DFT results

Within HSE, antifluorite Mg2C (+3% (001) biaxial strain) is found to have a V/N of 14.0 A^3/atom.